Simulation summary

LaNiO3 [R-3c], +1.5% biaxial strain in the (0001) plane
functional: BLYP
density of states within about 0.2 eV of the Fermi level: 0.381 states/eV per atom